Ag was studied in r2SCAN, where its density of states at the Fermi level equals 0.26 per eV per atom.
Cu4LaPd (P-6m2, no. 187) was studied in r2SCAN, where its mean atomic volume equals 16.1 Å³/atom.
Cu2Ge2Ho (I4/mmm, no. 139) was studied in r2SCAN, where its mean atomic volume equals 16.5 Å³/atom.
Within r2SCAN, Cu2PdSnS4 (I-42m) is found to have a mean atomic volume of 19.8 Å³/atom.